Relaxed structures from a DFT study of these cases:
- a Ga dangling bond (backed by two As and one O) with added O near the interface of Al2O3 on cation-terminated In0.5Ga0.5As(001)
- a Ga dangling bond (backed by two As and one O) near the interface of Al2O3 on cation-terminated In0.5Ga0.5As(001)

They can include metastable forms and reference structures, such as a clean host or a free molecule. Learned potentials proposed many of the starting structures, and made any amorphous part.

A periodic cell (Al58As48Ga28HIn28O99, charge -1), relaxed in r2SCAN:
262
Lattice="11.849 0 0 0 11.7451 0 0.4268 0.5867 31.418" pbc="T T T"
In 6.532 5.641 0.02
In 0.469 0.142 0.052
Ga 9.108 3.155 0.103
O 7.875 10.611 0.129
Ga 2.671 3.328 0.244
In 11.45 6.609 0.274
In 6.139 0.084 0.459
Ga 8.978 9.29 0.84
Ga 2.91 9.194 0.851
As 4.396 4.749 1.521
As 7.664 1.825 1.661
As 10.271 4.723 1.666
As 7.545 7.478 1.744
As 1.693 1.679 1.826
As 1.564 7.482 1.827
As 10.558 10.789 1.879
As 4.434 10.64 2.007
In 0.059 3.221 3.129
In 5.936 3.275 3.086
Ga 9.034 0.368 3.227
Ga 3.116 6.09 3.193
Ga 8.893 6.083 3.247
In 6.009 8.967 3.286
In 0.087 9.121 3.317
Ga 3.015 0.351 3.399
As 1.705 4.634 4.635
As 7.651 10.538 4.625
As 4.476 1.795 4.72
As 10.325 1.834 4.719
As 7.537 4.632 4.697
As 4.352 7.588 4.735
As 10.311 7.57 4.678
As 1.699 10.544 4.795
In 6.048 0.235 6.14
In 0.102 6.112 6.125
Ga 8.969 9.067 6.139
In 11.9 0.3 6.177
Ga 3.052 3.21 6.165
Ga 8.935 3.221 6.19
In 5.988 6.129 6.185
Ga 3.038 9.069 6.234
As 1.687 1.743 7.634
As 7.609 1.714 7.643
As 4.398 4.656 7.65
As 10.335 4.67 7.625
As 1.663 7.578 7.642
As 7.598 7.618 7.625
As 4.437 10.536 7.639
As 10.32 10.528 7.62
Ga 8.97 0.241 9.11
Ga 3.048 0.252 9.091
In 6.006 3.184 9.115
In 11.917 3.187 9.118
Ga 3.03 6.112 9.106
Ga 8.972 6.142 9.086
In 11.898 9.044 9.102
In 6.003 9.06 9.137
As 1.663 10.517 10.533
As 4.416 1.701 10.564
As 10.342 1.689 10.584
As 1.655 4.676 10.575
As 7.611 4.679 10.558
As 4.405 7.55 10.571
As 10.331 7.561 10.589
As 7.614 10.524 10.585
Ga 3.027 3.177 11.989
Ga 8.985 3.208 12.019
Ga 2.998 9.014 11.986
Ga 8.953 9.02 12.046
In 6.043 0.273 12.065
In 6.014 6.112 12.089
In 11.926 6.113 12.115
In 11.922 11.934 12.072
As 4.388 10.47 13.379
As 1.685 1.718 13.451
As 7.634 1.791 13.503
As 4.377 4.608 13.481
As 10.322 10.433 13.522
As 10.354 4.596 13.56
As 1.655 7.625 13.563
As 7.611 7.582 13.564
Ga 3.063 11.943 14.818
Ga 3.029 6.082 14.945
Ga 9.004 12.003 14.902
In 11.962 3.093 15.046
In 5.948 3.171 15.012
Ga 8.972 6.061 15.027
In 5.937 9.094 14.954
In 11.855 8.992 15.14
As 1.691 10.597 16.324
As 7.448 10.761 16.306
As 4.526 1.436 16.354
As 4.455 7.481 16.391
As 10.425 1.504 16.5
As 1.728 4.619 16.455
As 7.618 4.555 16.489
As 10.334 7.412 16.633
Ga 8.753 9.109 17.485
Ga 3.095 2.886 17.629
Ga 2.868 8.852 17.619
In 6.43 6.466 17.791
Ga 9.023 2.955 17.916
In 0.51 0.417 18.065
In 11.619 5.395 18.08
O 1.399 7.836 18.094
In 6.189 0.462 18.331
O 7.375 8.196 18.421
O 1.648 2.121 18.605
O 10.086 4.18 18.701
O 7.99 1.654 18.916
O 4.366 3.356 18.933
O 3.376 9.857 18.999
O 8.805 10.187 19.096
O 3.541 6.097 19.48
O 4.387 0.751 19.593
Al 0.879 8.26 19.652
O 0.861 4.679 19.8
Al 4.672 4.856 19.766
O 6.193 5.808 19.796
O 11.3 9.245 19.849
Al 7.319 9.35 19.786
O 5.983 10.471 19.792
O 11.732 11.694 19.991
Al 1.224 2.985 20.081
Al 10.199 10.678 20.126
Al 4.207 10.809 20.132
Al 4.432 2.272 20.569
O 11.812 7.049 20.648
Al 8.106 1.542 20.735
O 11.547 2.506 20.809
O 6.345 2.233 20.884
Al 3.206 6.89 20.938
O 2.223 8.317 20.852
O 9.652 0.55 21.092
O 2.672 2.957 21.099
O 7.244 8.246 21.215
Al 0.573 5.561 21.265
Al 6.271 6.736 21.336
O 4.832 4.056 21.364
O 8.638 3.16 21.486
Al 10.913 8.44 21.464
O 9.528 9.7 21.518
Al 11.494 0.854 21.607
O 3.267 10.637 21.77
Al 10.376 3.332 21.889
Al 6.783 3.733 21.884
O 7.436 11.991 21.927
O 2.247 5.722 21.973
O 4.633 7.009 21.969
O 4.373 1.223 22.171
O 11.03 4.964 22.209
O 1.308 0.947 22.379
Al 3.153 4.121 22.417
O 6.995 5.482 22.364
Al 2.171 9.289 22.353
O 9.846 7.46 22.525
O 0.344 9.132 22.527
Al 6.058 1.135 22.585
Al 8.442 8.634 22.565
Al 9.039 11.502 22.788
Al 2.935 12.117 22.804
O 10.913 11.508 23.051
O 11.074 2.396 23.243
O 6.592 2.746 23.341
Al 10.328 6.058 23.462
O 1.66 3.801 23.581
O 2.889 8.14 23.562
O 4.219 4.803 23.677
Al 3.835 6.608 23.746
O 8.547 10.027 23.745
Al 1.097 2.105 23.763
Al 11.874 10.305 23.837
O 8.899 1.205 23.938
O 7.588 7.739 23.891
Al 7.343 6.02 24.041
O 1.85 10.395 24.04
O 9.008 5.221 24.245
O 2.852 1.337 24.338
O 6.222 0.51 24.368
O 11.79 6.407 24.42
Al 7.395 1.818 24.578
Al 1.224 5.146 24.711
O 5.268 6.838 24.753
Al 10.371 1.717 24.865
Al 2.44 9.016 25.035
Al 8.189 8.984 25.149
O 12.146 1.488 25.216
Al 5.075 4.752 25.235
O 2.669 5.977 25.237
O 11.06 9.607 25.235
O 6.846 4.844 25.259
O 6.373 9.593 25.429
O 9.501 7.619 25.573
Al 8.58 4.175 25.709
Al 11.435 7.817 25.69
O 10.276 3.389 25.777
Al 6.109 11.284 25.843
Al 3.733 1.527 25.862
Al 5.419 8.194 25.894
O 4.654 3.101 25.954
O 7.863 2.556 26.062
O 1.284 8.356 26.172
O 3.752 8.809 26.18
O 9.793 0.537 26.267
O 1.069 4.346 26.297
O 4.61 11.87 26.537
O 8.625 9.744 26.731
Al 10.321 10.547 26.697
Al 0.78 1.09 26.828
O 4.565 5.415 26.918
Al 2.655 5.152 27.003
O 11.181 6.608 27.042
O 2.433 1.54 27.112
Al 11.457 3.702 27.079
Al 9.416 6.685 27.061
O 6.609 7.513 27.084
O 12.132 11.217 27.06
O 6.978 12.089 27.209
Al 8.497 1.304 27.349
O 8.773 5.069 27.258
Al 2.631 8.151 27.559
Al 4.89 3.712 27.721
O 11.589 2.107 27.864
O 1.957 6.504 27.965
Al 5.634 6.372 28.124
Al 7.667 8.865 28.055
O 3.134 3.859 28.203
O 10.861 9.481 28.213
Al 5.445 12.164 28.347
Al 12.151 6.244 28.436
O 4.201 7.625 28.378
O 4.945 2.145 28.465
O 8.859 2.69 28.532
O 6.312 4.648 28.463
O 8.898 7.485 28.48
O 6.111 9.742 28.483
Al 0.392 10.459 28.616
Al 3.111 2.003 28.747
Al 8.053 4.243 28.715
O 11.785 4.534 28.677
O 1.991 9.571 28.67
O 9.254 12.073 28.813
O 3.744 11.945 29.143
Al 10.563 1.46 29.208
Al 5.215 8.597 29.436
Al 10.032 8.501 29.464
O 8.483 9.526 29.537
O 11.474 7.212 29.677
O 11.762 11.813 29.713
O 6.188 7.132 29.755
Al 3.051 10.514 29.752
Al 8.086 11.183 29.78
O 6.541 12.078 29.829
O 1.747 2.168 29.91
Al 0.658 3.568 30.011
O 8.344 4.763 30.435
O 10.911 2.712 30.563
O 4.191 9.41 30.583
H 4.139 3.27 30.691
O 1.503 4.679 31.071
O 10.48 8.819 31.192
O 2.147 10.807 31.233

A periodic cell (Al58As48Ga28HIn28O99, charge -1), relaxed in r2SCAN:
262
Lattice="11.849 0 0 0 11.7451 0 0.4268 0.5867 31.418" pbc="T T T"
In 6.561 5.605 0.026
In 0.474 0.111 0.068
Ga 9.124 3.124 0.101
O 7.901 10.593 0.116
Ga 2.672 3.294 0.232
In 11.465 6.588 0.262
In 6.161 0.069 0.43
Ga 8.998 9.274 0.837
Ga 2.933 9.187 0.873
As 4.396 4.745 1.508
As 7.662 1.818 1.655
As 10.274 4.72 1.659
As 7.551 7.476 1.74
As 1.691 1.675 1.833
As 1.565 7.481 1.829
As 10.558 10.787 1.887
As 4.451 10.659 2.002
In 0.072 3.243 3.12
In 5.941 3.285 3.074
Ga 9.035 0.384 3.222
Ga 3.128 6.101 3.181
Ga 8.906 6.097 3.239
In 6.025 8.986 3.274
In 0.1 9.13 3.316
Ga 3.033 0.372 3.394
As 1.706 4.668 4.63
As 7.649 10.572 4.622
As 4.478 1.829 4.72
As 10.32 1.874 4.702
As 7.536 4.658 4.683
As 4.349 7.626 4.718
As 10.31 7.599 4.675
As 1.704 10.575 4.783
In 6.055 0.281 6.137
In 11.909 0.354 6.143
In 0.115 6.162 6.118
Ga 8.976 9.115 6.126
Ga 3.055 3.256 6.154
Ga 8.94 3.269 6.178
In 5.994 6.176 6.155
Ga 3.046 9.118 6.222
As 1.677 1.801 7.616
As 7.606 1.779 7.635
As 4.395 4.723 7.626
As 10.333 4.734 7.613
As 1.662 7.649 7.637
As 7.588 7.679 7.6
As 4.429 10.601 7.633
As 10.322 10.605 7.59
Ga 3.039 0.331 9.077
Ga 8.981 0.318 9.087
In 6.008 3.27 9.092
In 11.92 3.259 9.1
Ga 3.041 6.189 9.083
Ga 8.974 6.227 9.059
In 6.002 9.127 9.116
In 11.908 9.152 9.077
As 4.396 1.808 10.534
As 1.655 4.768 10.543
As 7.606 4.78 10.532
As 10.309 7.695 10.545
As 1.655 10.618 10.54
As 7.617 10.603 10.548
As 10.332 1.785 10.571
As 4.406 7.628 10.561
In 6.044 0.374 11.983
Ga 3.032 3.301 11.973
Ga 8.973 3.319 11.995
In 11.929 6.262 12.023
Ga 2.998 9.102 11.968
Ga 8.941 9.132 12.046
In 11.919 0.316 12.074
In 6.04 6.222 12.082
As 4.433 10.559 13.314
As 1.665 1.888 13.44
As 7.585 1.902 13.443
As 4.403 4.727 13.477
As 10.319 4.812 13.469
As 1.634 7.721 13.534
As 10.278 10.586 13.517
As 7.613 7.694 13.594
Ga 3.104 0.32 14.68
Ga 8.965 0.451 14.889
Ga 3.048 6.215 14.916
In 5.953 3.263 15.013
In 11.954 3.417 14.952
In 5.968 9.244 14.97
Ga 8.979 6.174 15.075
In 11.781 9.085 15.079
As 1.654 10.764 16.112
As 4.502 1.5 16.302
As 10.329 1.913 16.298
As 7.477 10.887 16.341
As 1.795 4.754 16.449
As 4.423 7.659 16.4
As 7.622 4.631 16.522
As 10.312 7.562 16.694
Ga 2.769 9.102 17.454
Ga 3.032 2.875 17.604
Ga 8.745 9.299 17.628
In 0.242 0.57 17.668
In 6.349 6.493 17.771
Ga 8.922 2.978 18.02
In 0.369 6.173 18.174
O 1.389 8.035 18.181
In 6.087 0.455 18.319
O 7.283 8.214 18.333
O 1.566 2.096 18.532
O 10.622 11.225 18.451
O 7.935 1.562 18.883
O 4.312 3.313 18.913
O 9.85 4.045 19.138
O 2.714 10.008 19.122
O 8.507 10.127 19.322
O 3.439 6.045 19.51
O 4.291 0.686 19.568
O 0.782 4.686 19.724
Al 1.3 8.902 19.712
O 5.59 10.182 19.733
Al 4.607 4.812 19.756
O 6.102 5.799 19.768
Al 7.053 9.226 19.788
Al 1.186 2.971 20.023
Al 10.116 10.671 20.028
Al 3.954 10.776 20.144
O 11.732 9.745 20.289
O 11.902 7.202 20.465
Al 4.384 2.216 20.565
Al 8.107 1.423 20.69
O 11.515 2.413 20.723
O 6.289 2.085 20.843
Al 10.176 3.659 20.816
Al 3.192 6.823 21.004
O 2.36 8.323 21.02
O 9.807 0.47 21.085
O 2.628 2.939 21.062
Al 0.536 5.659 21.154
O 7.205 8.145 21.207
O 8.557 3.077 21.333
O 4.825 3.98 21.335
Al 6.246 6.64 21.359
Al 11.07 8.495 21.509
O 9.601 9.606 21.495
Al 6.765 3.62 21.818
O 3.177 10.635 21.827
O 10.935 4.936 21.903
O 7.486 11.889 21.864
Al 11.328 1.13 22.038
O 2.172 5.68 21.968
O 4.622 6.897 22.018
O 4.352 1.169 22.162
O 7.018 5.364 22.312
O 1.274 0.929 22.42
Al 3.104 4.078 22.428
Al 6.063 1.033 22.531
O 9.939 7.386 22.481
Al 8.502 8.513 22.501
Al 2.207 9.252 22.534
O 0.411 8.969 22.763
Al 9.069 11.367 22.794
Al 2.902 12.124 22.832
O 10.908 11.435 23.183
O 11.176 2.32 23.344
O 6.612 2.639 23.278
Al 10.352 5.891 23.325
O 1.688 3.752 23.612
O 4.21 4.748 23.674
O 2.97 8.118 23.684
O 8.547 9.901 23.708
Al 3.836 6.548 23.81
O 7.61 7.614 23.828
O 8.926 1.109 23.905
Al 1.116 2.077 23.866
Al 7.429 5.89 23.98
Al 11.894 10.244 23.953
O 9.056 5.105 24.2
O 1.874 10.362 24.162
O 6.253 12.153 24.316
O 2.863 1.321 24.362
O 11.766 6.26 24.369
Al 7.424 1.73 24.524
Al 1.225 5.071 24.734
O 5.248 6.758 24.82
Al 10.405 1.633 24.873
Al 8.183 8.871 25.119
Al 2.448 8.969 25.147
Al 5.093 4.721 25.24
O 6.87 4.769 25.216
O 12.185 1.416 25.312
O 2.663 5.91 25.266
O 11.039 9.517 25.303
O 6.362 9.498 25.403
O 9.469 7.529 25.574
Al 8.605 4.085 25.689
Al 11.409 7.71 25.66
O 10.28 3.297 25.814
Al 6.123 11.203 25.81
Al 3.749 1.481 25.884
Al 5.402 8.126 25.932
O 7.868 2.468 26.021
O 4.668 3.056 25.961
O 1.264 8.252 26.206
O 1.082 4.262 26.318
O 3.749 8.747 26.294
O 9.795 12.199 26.269
O 4.626 11.803 26.506
O 8.596 9.656 26.72
Al 10.294 10.464 26.73
Al 0.804 0.999 26.904
O 4.568 5.35 26.946
Al 2.659 5.075 27.027
O 11.164 6.519 27.027
O 2.458 1.467 27.143
Al 11.471 3.606 27.089
Al 9.397 6.606 27.06
O 6.581 7.449 27.123
O 12.141 11.131 27.11
O 8.75 4.992 27.243
O 6.986 12.005 27.188
Al 8.497 1.233 27.328
Al 2.615 8.057 27.633
Al 4.9 3.644 27.729
O 11.604 2.031 27.918
O 1.94 6.412 28
Al 7.64 8.793 28.051
O 3.147 3.784 28.229
Al 5.617 6.305 28.166
O 10.825 9.424 28.249
Al 5.454 12.069 28.326
Al 12.122 6.169 28.434
O 4.963 2.064 28.456
O 8.838 2.613 28.532
O 6.307 4.584 28.495
O 8.883 7.411 28.481
O 4.174 7.525 28.468
O 6.073 9.689 28.469
Al 8.051 4.176 28.712
O 11.767 4.46 28.682
O 1.966 9.483 28.731
Al 12.215 10.378 28.666
Al 3.135 1.932 28.767
O 9.257 11.995 28.8
O 3.754 11.868 29.136
Al 10.55 1.386 29.231
Al 9.999 8.429 29.474
Al 5.211 8.544 29.46
O 8.44 9.448 29.549
O 11.443 7.14 29.676
O 6.211 7.095 29.774
Al 3.048 10.454 29.768
Al 8.088 11.118 29.772
O 11.746 11.745 29.755
O 6.546 12.009 29.817
O 1.765 2.103 29.93
Al 0.661 3.5 30.005
O 8.36 4.72 30.429
O 10.909 2.652 30.579
O 4.201 9.371 30.612
H 4.161 3.233 30.704
O 1.5 4.626 31.056
O 10.486 8.789 31.187
O 2.163 10.787 31.253

A periodic cell (Al58As48Ga28HIn28O99, charge +1), relaxed in HSE06:
262
Lattice="11.849 0 0 0 11.7451 0 0.4268 0.5867 31.418" pbc="T T T"
In 6.521 5.632 0.03
In 0.494 0.1 0.072
Ga 9.093 3.129 0.087
O 7.883 10.587 0.125
Ga 2.67 3.304 0.231
In 11.428 6.61 0.278
In 6.154 0.052 0.461
Ga 2.93 9.165 0.849
Ga 8.98 9.271 0.841
As 4.403 4.731 1.521
As 7.659 1.807 1.662
As 10.271 4.706 1.657
As 1.696 1.67 1.829
As 1.555 7.471 1.828
As 7.544 7.463 1.752
As 10.565 10.772 1.88
As 4.448 10.624 2.009
In 0.067 3.224 3.115
In 5.946 3.268 3.078
Ga 9.042 0.369 3.218
Ga 3.121 6.086 3.18
Ga 8.906 6.076 3.24
In 6.021 8.964 3.285
In 0.102 9.119 3.315
Ga 3.031 0.351 3.39
As 1.704 4.641 4.63
As 7.654 10.545 4.624
As 4.486 1.805 4.718
As 10.336 1.843 4.709
As 7.538 4.635 4.69
As 4.357 7.595 4.728
As 10.32 7.578 4.676
As 1.702 10.554 4.789
In 6.06 0.254 6.123
In 0.119 6.134 6.107
Ga 8.981 9.084 6.126
In 11.914 0.321 6.152
Ga 3.059 3.228 6.15
Ga 8.945 3.237 6.17
In 5.998 6.146 6.158
Ga 3.049 9.088 6.217
As 7.608 1.744 7.633
As 1.687 1.766 7.626
As 4.409 4.688 7.637
As 10.35 4.695 7.609
As 1.668 7.609 7.637
As 7.598 7.638 7.612
As 4.444 10.569 7.63
As 10.333 10.562 7.608
Ga 3.058 0.291 9.072
Ga 8.984 0.285 9.078
In 6.014 3.224 9.086
In 11.931 3.225 9.09
Ga 3.047 6.153 9.081
Ga 8.987 6.17 9.051
In 6.01 9.093 9.099
In 11.913 9.092 9.075
As 7.622 4.714 10.542
As 1.66 10.573 10.532
As 7.612 10.572 10.549
As 10.35 1.745 10.574
As 4.416 1.766 10.556
As 1.664 4.722 10.556
As 4.422 7.596 10.563
As 10.346 7.601 10.558
In 6.055 0.335 12.004
In 11.947 0.283 12.048
Ga 3.035 3.252 11.976
Ga 9 3.264 11.999
In 6.047 6.164 12.045
Ga 3.004 9.066 11.951
Ga 8.96 9.072 11.971
In 11.943 6.166 12.066
As 4.395 10.55 13.333
As 7.648 1.829 13.494
As 1.654 1.851 13.475
As 4.423 4.68 13.481
As 1.66 7.67 13.54
As 7.633 7.656 13.528
As 10.334 10.482 13.456
As 10.358 4.686 13.555
Ga 3.081 0.31 14.731
Ga 8.978 11.985 14.835
Ga 3.04 6.142 14.916
In 5.978 9.192 14.861
In 5.938 3.165 14.979
Ga 9.053 6.222 14.996
In 11.954 3.278 15.085
In 11.803 9.014 15.053
As 1.606 10.732 16.188
As 4.443 7.657 16.335
As 7.459 10.77 16.315
As 10.556 1.413 16.423
As 4.5 1.476 16.358
As 7.478 4.854 16.387
As 1.78 4.729 16.5
As 10.398 7.486 16.693
Ga 2.856 9.097 17.416
Ga 8.764 9.136 17.532
Ga 3.082 2.934 17.652
O 8.376 4.002 17.662
Ga 8.848 2.276 17.792
In 6.257 6.616 17.847
In 0.579 0.409 18.117
O 1.526 8.011 18.17
In 0.504 6.201 18.307
In 6.017 12.058 18.303
O 7.369 8.224 18.424
O 1.633 2.145 18.602
O 7.859 1.325 18.975
O 4.357 3.336 18.955
O 2.787 10.047 19.105
O 8.774 10.184 19.146
O 3.397 6.02 19.524
O 4.316 0.698 19.609
Al 1.358 8.958 19.626
O 5.726 10.266 19.691
O 0.723 4.64 19.763
Al 4.606 4.837 19.808
O 6.073 5.865 19.79
Al 7.247 9.335 19.806
O 11.522 9.358 19.859
O 11.672 11.786 19.98
Al 1.172 2.978 20.09
Al 10.218 10.655 20.163
Al 4.026 10.79 20.176
O 11.839 6.988 20.47
Al 4.406 2.246 20.592
Al 8.035 1.445 20.797
O 11.471 2.518 20.801
O 6.31 2.185 20.888
Al 3.135 6.809 21.012
O 2.319 8.325 20.962
O 9.605 0.487 21.145
O 2.63 2.952 21.095
O 7.216 8.225 21.215
Al 0.485 5.532 21.254
O 8.61 3.095 21.449
O 4.805 4.012 21.38
Al 6.232 6.719 21.376
Al 11.032 8.35 21.354
O 9.612 9.54 21.426
Al 11.444 0.875 21.68
O 3.213 10.623 21.817
Al 10.324 3.296 21.946
Al 6.735 3.679 21.897
O 7.372 11.903 21.944
O 2.149 5.661 21.99
O 4.586 6.924 21.996
O 4.34 1.189 22.177
O 10.989 4.918 22.234
O 6.97 5.429 22.345
O 1.286 0.942 22.392
Al 3.091 4.088 22.453
O 9.928 7.387 22.47
Al 8.525 8.545 22.512
O 0.374 9.046 22.53
Al 2.188 9.246 22.486
Al 6.016 1.07 22.633
Al 9.021 11.473 22.832
Al 2.901 12.11 22.835
O 10.903 11.428 23.039
O 11.042 2.298 23.228
O 6.578 2.677 23.341
Al 10.312 6.036 23.506
O 1.631 3.751 23.614
O 2.914 8.096 23.64
O 4.189 4.755 23.697
O 8.584 9.946 23.682
Al 1.087 2.061 23.807
Al 3.835 6.559 23.82
O 7.632 7.67 23.835
Al 11.842 10.212 23.83
O 8.878 1.157 23.952
Al 7.32 5.967 24.037
O 1.825 10.325 24.072
O 8.986 5.16 24.234
O 6.207 0.457 24.389
O 2.83 1.291 24.367
O 11.787 6.358 24.446
Al 7.373 1.768 24.603
Al 1.213 5.108 24.741
O 5.302 6.801 24.753
Al 10.34 1.675 24.916
Al 8.2 8.923 25.109
Al 2.433 8.973 25.104
O 12.118 1.458 25.236
O 6.829 4.776 25.238
O 11.054 9.545 25.245
Al 5.065 4.675 25.253
O 2.663 5.934 25.255
O 6.383 9.539 25.401
O 9.504 7.548 25.549
Al 8.567 4.136 25.721
Al 11.434 7.765 25.716
O 10.271 3.358 25.783
Al 3.727 1.473 25.898
Al 5.424 8.154 25.91
Al 6.112 11.221 25.873
O 4.649 3.042 25.968
O 7.871 2.514 26.057
O 1.277 8.307 26.215
O 3.757 8.758 26.219
O 9.777 0.495 26.282
O 1.061 4.306 26.317
O 4.61 11.817 26.545
O 8.624 9.689 26.693
Al 10.314 10.502 26.704
Al 0.766 1.05 26.845
O 4.554 5.365 26.915
Al 2.646 5.105 27.03
O 2.42 1.49 27.126
Al 11.446 3.665 27.099
O 11.165 6.566 27.06
Al 9.402 6.65 27.062
O 6.601 7.468 27.09
O 12.123 11.177 27.06
O 6.98 12.052 27.216
O 8.743 5.045 27.257
Al 8.489 1.285 27.381
Al 2.63 8.095 27.602
Al 4.876 3.671 27.739
O 11.574 2.067 27.873
O 1.946 6.454 27.987
Al 7.659 8.835 28.038
Al 5.622 6.335 28.137
O 3.127 3.812 28.211
O 10.852 9.454 28.211
O 4.194 7.564 28.405
O 6.091 9.702 28.445
Al 5.443 12.123 28.361
O 4.934 2.101 28.469
O 8.784 2.676 28.531
O 6.281 4.622 28.478
Al 12.136 6.204 28.456
O 8.89 7.465 28.471
Al 0.395 10.412 28.613
Al 8.02 4.226 28.727
O 11.773 4.494 28.689
O 1.991 9.531 28.682
Al 3.104 1.957 28.761
O 9.264 12.066 28.835
O 3.741 11.907 29.143
Al 10.613 1.385 29.24
Al 5.219 8.565 29.429
Al 10.018 8.477 29.459
O 8.47 9.511 29.509
O 11.466 7.189 29.685
O 11.79 11.761 29.723
O 6.197 7.11 29.758
Al 3.054 10.478 29.756
Al 8.09 11.163 29.782
O 6.537 12.034 29.838
O 1.737 2.126 29.918
Al 0.651 3.528 30.023
O 8.321 4.75 30.445
O 10.899 2.673 30.562
O 4.2 9.38 30.578
H 4.148 3.249 30.681
O 1.499 4.639 31.07
O 10.461 8.796 31.184
O 2.167 10.781 31.24
